cubic O2Ti [Fd-3m], Ga on the Ti site, on 1 of 8 sublattice sites / PBE+U / total magnetic moment per cell 1 μ_B / largest on-site spin moment 0.120 μ_B
cubic CdGa4O8Zn [F-43m], neutral antisite Zn on the Ga sublattice, 28-site supercell / GGA-PBEsol / total magnetic moment per cell 0.999 μ_B / largest on-site spin moment 0.127 μ_B
hexagonal ordered GaSe0.5S0.5 [P-6m2], Cd on the Ga site (next to 1 Ga and 3 S), on 1 of 16 sublattice sites / optB88-vdW (remark: doubtful) / total magnetic moment per cell 0.188 μ_B / largest on-site spin moment 0.020 μ_B
stishovite (SiO2) [P42/mnm], F substituting for O, 25% F / PBEsol0 (remark: doubtful) / total magnetic moment per cell 0.167 μ_B / largest on-site spin moment 0.046 μ_B
trigonal Cd3MgS4Se2Zn2 [P3m1], neutral Zn vacancy (next to 4 S), 36-site supercell / DFT-LDA (remark: doubtful: the moment doesn't fit the electron count, so bands are partly filled on this k-mesh) / total magnetic moment per cell 1.514 μ_B / largest on-site spin moment 0.198 μ_B
zincblende AgI, Co on the Ag site, on 1 of 16 sublattice sites / r²SCAN (remark: doubtful: the moment doesn't fit the electron count, so bands are partly filled on this k-mesh) / total magnetic moment per cell 2.25 μ_B / largest on-site spin moment 2.064 μ_B
wurtzite MgTe, As on the Te site, on 1 of 18 sublattice sites / GGA-PBEsol (remark: doubtful) / total magnetic moment per cell 0.257 μ_B / largest on-site spin moment 0.054 μ_B
trigonal ordered InSe0.75S0.25 [P3m1], Cl on the S site, on 1 of 4 sublattice sites / PBE+D3(BJ) (remark: doubtful: the moment doesn't fit the electron count, so bands are partly filled on this k-mesh) / total magnetic moment per cell 0.556 μ_B / largest on-site spin moment 0.049 μ_B
rhombohedral Cl3Cs2F3Tl2 [R3m], neutral Cs vacancy (12-fold site), 30-site supercell / GGA-PBE (remark: doubtful: the moment doesn't fit the electron count, so bands are partly filled on this k-mesh) / total magnetic moment per cell 0.556 μ_B / largest on-site spin moment 0.077 μ_B
orthorhombic ordered Mg0.375Zn0.625Te [Pmm2], neutral Mg vacancy (site 2 of 2), 32-site supercell / GGA-PBE (remark: doubtful: the moment doesn't fit the electron count, so bands are partly filled on this k-mesh) / total magnetic moment per cell 1.491 μ_B / largest on-site spin moment 0.310 μ_B
trigonal Al3As5Ga3Sb [P3m1], Ge on the Ga site (site 3 of 3), 11.1% Ge-doped / RPBE+D3 (remark: doubtful) / total magnetic moment per cell 0.350 μ_B / largest on-site spin moment 0.045 μ_B
rhombohedral Bi2MnTe4 [R-3m], neutral antisite Bi on the Te sublattice (next to 3 Bi), 28-site supercell / PBE+rVV10L+U (remark: doubtful: the moment doesn't fit the electron count, so bands are partly filled on this k-mesh) / total magnetic moment per cell 19.22 μ_B / largest on-site spin moment 4.528 μ_B
trigonal GaIn3Se2Te2 [P3m1], P on the Se site (next to 3 Ga), on 1 of 8 sublattice sites / PBEsol+D3 (remark: doubtful) / total magnetic moment per cell 0.119 μ_B / largest on-site spin moment 0.025 μ_B
monoclinic FeNaO2 [C2/m], neutral Fe vacancy, 32-site supercell / GGA-PBEsol (remark: doubtful: the moment doesn't fit the electron count, so bands are partly filled on this k-mesh) / total magnetic moment per cell 9.111 μ_B / largest on-site spin moment 3.309 μ_B
orthorhombic CdMgO4Zn2 [Amm2], Ag on the Cd site, on 1 of 4 sublattice sites / MS2 / total magnetic moment per cell 1 μ_B / largest on-site spin moment 0.340 μ_B
monoclinic Si [C2/m], neutral single vacancy (site 4 of 4), 48-site supercell / r²SCAN (remark: doubtful: the moment doesn't fit the electron count, so bands are partly filled on this k-mesh) / total magnetic moment per cell 1 μ_B / largest on-site spin moment 0.210 μ_B